Calculated properties

| crystal | system | functional | remark | C_Q(⁷¹Ga) [MHz] |
|---|---|---|---|---|
| InGaZnO₄ quenched into the amorphous state at 270 K ps⁻¹ | Ga atom (bonded to 4 O; 3.45 Å from the defect) at interstitial H (charge +1; as a hydroxyl; nearest metals Ga at 2.4 Å, Zn at 2.4 Å, Zn at 2.6 Å, Zn at 2.9 Å and Zn at 3.2 Å) | HSE06 on r²SCAN geometries | such values missed their lab check; a learned potential made the glass | 16.7 |